DFT results

With PBE+D3(BJ), we obtain for a neutral missing selenium atom (VSe) in Sb$_2$SeTe$_2$ (R3m) (35-atom cell, μ$_i$ = μ$_i$(pure element)) a formation energy of 1.7 eV.